Simulation summary

CCSD(T)//ωB97X-D3(BJ) gives the gas-phase dissociative ionization e⁻ + TaF3Cl → TaF3⁺ + Cl + 2 e⁻ (remark: not checked against measurements) a thermochemical threshold energy at 0 K of 12.28 eV.